formula	method	remark	result	experiment
P4/mmm MnGa(110) on F-43m AlP(110), fit 2	r2SCAN+rVV10 with HSE06 band edges	this method failed a lab check: a barrier's change between two metals on one substrate	Φ_Bn 0.668 eV; Φ_Bp 1.60 eV	-
ML MoSe2 in contact with Cd (0001)	r2SCAN+rVV10 with HSE06 band edges	this method failed a lab check: a barrier's change between two contacts, against spectra	Φ_Bn 0.370 eV; Φ_Bp 1.44 eV	-
Fm-3m Ag(100) on Pbcm PbO(100)	r2SCAN+rVV10 with HSE06 band edges	this method failed a lab check: a barrier's change between two metals on one substrate	Φ_Bn 0.798 eV; Φ_Bp 2.10 eV	Ag on PbO: Schottky barrier for electrons 0.95 eV (300 K, n-type, highest reported value)
Pnma Ir2Si(001) on Pnnm In4Se3(100), fit 2	r2SCAN+rVV10 with HSE06 band edges	this method failed a lab check: a barrier's change between two metals on one substrate	Φ_Bn 0.383 eV; Φ_Bp 0.240 eV	-
Fm-3m NdS(100) on R-3m NaYS2(10-14)	r2SCAN+rVV10 with HSE06 band edges	this method failed a lab check: a barrier's change between two metals on one substrate; 4f levels left out	Φ_Bn 0.233 eV; Φ_Bp 2.95 eV	-
cubic TiN (100)/rhombohedral Cs2O (0001) interface	r2SCAN+rVV10 with HSE06 band edges	this method failed a lab check: a barrier's change between two metals on one substrate	Φ_Bn 1.66 eV; Φ_Bp 0.609 eV	-
cubic ScPt3 (100)/tetragonal Ca4P2O (001) interface	r2SCAN+rVV10 with HSE06 band edges	this method failed a lab check: a barrier's change between two metals on one substrate	Φ_Bn 0.475 eV; Φ_Bp 1.56 eV	-
tetragonal Mn2Au (001)/cubic MgSe2 (100) interface	r2SCAN+rVV10 with HSE06 band edges	this method failed a lab check: a barrier's change between two metals on one substrate	Φ_Bn 1.94 eV; Φ_Bp 0.730 eV	-
film of RuAl (110) on rock salt-structured NaCl (110)	r2SCAN+rVV10 with HSE06 band edges	-	Φ_Bn 2.73 eV	-
cubic TiW (111) [bcc (111)]/rhombohedral RbHoS2 (10-14) interface	r2SCAN+rVV10 with HSE06 band edges	this method failed a lab check: a barrier's change between two metals on one substrate; 4f levels left out	Φ_Bn 0.610 eV; Φ_Bp 2.55 eV	-
cubic Al (110)/cubic CsF (110) interface, lattice match 4	r2SCAN+rVV10 with HSE06 band edges	this method failed a lab check: a barrier's change between two metals on one substrate	Φ_Bn 1.21 eV; Φ_Bp 6.14 eV	-
Fm-3m YSe(100) on C2/c Y2SiO5(10-1)	r2SCAN+rVV10 with HSE06 band edges	this method failed a lab check: a barrier's change between two metals on one substrate	Φ_Bn 1.33 eV; Φ_Bp 5.23 eV	-
monoclinic Ni3Sn4 (001)/cubic AlAs (100) interface	r2SCAN+rVV10 with HSE06 band edges	this method failed a lab check: a barrier's change between two metals on one substrate	Φ_Bn 1.09 eV; Φ_Bp 0.892 eV	-
hexagonal AlTi4N3 (0001)/monoclinic ZrMo2O8 (20-1) interface	r2SCAN+rVV10 with HSE06 band edges	this method failed a lab check: a barrier's change between two metals on one substrate	Φ_Bn 0.296 eV; Φ_Bp 4.03 eV	-
film of Pd (111) on Ga2O3 (01−12) (corundum type)	r2SCAN+rVV10 with HSE06 band edges	-	Φ_Bn 1.84 eV	Pd on Ga2O3 (β): Schottky barrier for electrons 1.27 eV (1.1e+17 carriers per cm³, n-type, e-beam evaporated contact, ideality factor 1.05, I-V)
tetragonal Hf3Ge (100)/cubic C (100) interface	r2SCAN+rVV10 with HSE06 band edges	this method failed a lab check: a barrier's change between two metals on one substrate	Φ_Bn 3.95 eV; Φ_Bp 1.35 eV	-
tetragonal TaNi2 (110)/cubic K2O (111) interface	r2SCAN+rVV10 with HSE06 band edges	this method failed a lab check: a barrier's change between two metals on one substrate	Φ_Bn -0.222 eV; Φ_Bp 3.44 eV	-
monolayer TiS3 on Pb(110)	r2SCAN+rVV10 with HSE06 band edges	this method failed a lab check: a barrier's change between two contacts, against spectra	Φ_Bn 0.168 eV; Φ_Bp 0.947 eV	-
I4/mmm Y2BiO2(101) on Pnma Ca2Ge(001), fit 2	r2SCAN+rVV10 with HSE06 band edges	this method failed a lab check: a barrier's change between two metals on one substrate	Φ_Bn 0.824 eV; Φ_Bp -0.129 eV	-
ML GeS in contact with Td-WTe2	r2SCAN+rVV10 with HSE06 band edges	this method failed a lab check: a barrier's change between two contacts, against spectra	Φ_Bn 1.58 eV; Φ_Bp 0.824 eV	-
cubic La (100)/tetragonal Cu2ZnSnS4 (100) interface	r2SCAN+rVV10 with HSE06 band edges	this method failed a lab check: a barrier's change between two metals on one substrate	Φ_Bn 0.248 eV; Φ_Bp 1.08 eV	-
tetragonal MoSi2 (101)/hexagonal MoSe2 (0001) interface, lattice match 2	r2SCAN+rVV10 with HSE06 band edges	this method failed a lab check: a barrier's change between two metals on one substrate	Φ_Bn 0.716 eV; Φ_Bp 0.685 eV	-
hexagonal PtSn (10-11)/cubic CsH (100) interface	r2SCAN+rVV10 with HSE06 band edges	this method failed a lab check: a barrier's change between two metals on one substrate	Φ_Bn 0.724 eV; Φ_Bp 2.50 eV	-
P63/mmc Cd(0001) on Pn-3m Cu2O(111)	r2SCAN+rVV10 with HSE06 band edges	this method failed a lab check: a barrier's change between two metals on one substrate	Φ_Bn 0.665 eV; Φ_Bp 1.29 eV	-